TiGe (space group I-4m2) was studied in PBE+SOC, where its DOS within ~0.2 eV of E$_{F}$ equals 0.384 states/eV per atom.